DFT results

Task: estimate the DFT-r2SCAN result for antimony replacing tellurium in Ti$_{3}$S$_{5}$Te (space group P3m1) (site fraction 1/4) (remark: doubtful: it includes the strain energy of another functional's geometry).
Answer: energy of substitution 0.90 eV

Task: estimate the DFT-r2SCAN result for silver replacing zinc (site 2 of 3) in Ca$_{2}$Pt$_{3}$PdZn$_{4}$ (space group C222) (site fraction 1/12).
Answer: unit-cell edge length a 5.869 angstrom, b 5.869 angstrom, lattice parameter c 10.76 angstrom, mean dopant-site bond length (CN = 4) 2.685 angstrom and volume change per atom 0.694 %

Task: estimate the DFT-r2SCAN result for Ba$_{2}$ScBiO$_{2}$Te$_{3}$ (space group Cm).
Answer: average nearest-neighbor distance for bismuth atoms 2.133 angstrom and average nearest-neighbor distance for scandium atoms 1.871 angstrom

Q: What does r²SCAN+rVV10 give for a neutral titanium antisite on the chromium site in Cr$_{3}$GaTiSe$_{8}$ (space group R3m) (26-atom simulation cell, with respect to the elemental phases) (remark: doubtful: it includes the strain energy of another functional's geometry)?
A: The E$_{form}$ is -1.36 eV.

Task: estimate the MS0 result for a neutral cesium antisite on the silver site in Cs$_{2}$LuAgCl$_{6}$ (space group Fm$\bar{3}$m) (40-atom simulation cell, with respect to the elemental phases) (remark: doubtful: it includes the strain energy of another functional's geometry).
Answer: E$_{form}$ -1.83 eV

Q: What does DFT-r2SCAN give for Ta$_{3}$W$_{2}$Mo (space group Pm)?
A: The density of states within about 0.4 eV of the Fermi energy is 0.722 states/eV per atom.

Task: estimate the HSE03 result for a (100) film of PdAgF4 (about 11 Å thick ({110} on the underlying tetragonal axes), with Cl for the outermost F).
Answer: workfunction 6.18 eV

Q: What does PET-OMAD-S (machine-learned potential) give for a neutral molybdenum antisite on the copper site in TiMoCu (space group P4/nmm) (24-atom simulation cell, with respect to the elemental phases)?
A: The E$_{form}$ is 1.06 eV.

Q: What does PBEsol+DMFT give for FeAl (110) (space group Imma) (t$_{film}$ = 9.6 Å)?
A: The maximum dynamically screened moment of a d shell in the paramagnetic state is 2.242 Bohr magnetons and the largest instantaneous d-shell moment m$_{inst}$ is 2.536 Bohr magnetons.

Q: What does HISS give for antimony replacing selenium (site 2 of 3) in Ba$_{6}$SSe$_{5}$ (space group C2/m) (site fraction 1/20)?
A: The computed HOMO-LUMO gap is 1.221 eV, the M$_{tot}$ per cell is 1 Bohr magnetons and the largest single-site spin moment (m$_{max}$) is 0.605 Bohr magnetons.

Q: What does DFT-PBEsol give for TaAgS$_{2}$ (10$\bar{1}$0) (space group P6$_{3}$/mmc) (t$_{film}$ = 14.2 Å)?
A: The workfunction is 4.47 eV.

Q: What does WC give for Cu$_{5}$O$_{8}$ (space group F$\bar{4}$3m)?
A: The magnetic moment is 0.35 μ_B/atom.

Task: estimate the DFT-HSE06 result for SnSi$_{2}$Ge$_{3}$ (space group C2/m) (remark: doubtful: it includes the strain energy of another functional's geometry).
Answer: ΔE$_{f}$ 0.08 eV per atom

Q: What does PET-OMat-S (machine-learned potential) give for CoCuSn$_{4}$ (space group P4/mmm)?
A: The bulk elastic modulus is 63 GPa.

Q: What does r²SCAN+rVV10 give for Sc$_{2}$ZnAl$_{3}$ (10$\bar{1}$0) (space group P6$_{3}$/mmc) (t$_{film}$ = 13.8 Å)?
A: The density of states within about 0.2 eV of the Fermi energy is 0.724 states/eV per atom.

Task: estimate the DFT-PBEsol result for Na$_{3}$BrI$_{2}$ (100) (space group Immm) (t$_{film}$ = 11.0 Å).
Answer: γ$_{surf}$ 0.24 J/m^2